CuGe2P3 in Cc, (010) surface, 11.3 Å film
functional: DFT (PBEsol)
surface energy per unit area: 0.9 J m-2

SrIrCoSi2 in I-4m2, (100) surface, 4.0 Å film
functional: DFT (PBEsol)
surface energy per unit area: 1.7 J m-2